First-principles data

r²SCAN on r²SCAN+rVV10 geometries gives intact adsorbed HfCp(NMe2)3 on HfO2(001) (monoclinic, fluorinated, bridging F: 7.6 nm⁻²) (coverage 0.95 × 10¹⁴ cm⁻²) (remark: one of several forms of this termination; the surface is metastable, as it has a lower form) a vacuum level with the adsorbate relative to that of the adsorbate-free surface of -1.12 eV.